Calculated properties

| compound | space group | system | theory | defect formation energy for a midgap Fermi level, minimized over the allowed atomic chemical potentials [eV] |
|---|---|---|---|---|
| MgTa2O6 | P42/mnm | Mg vacancy | the study of a defect (r²SCAN, against HSE06's band edges) | 1.12 |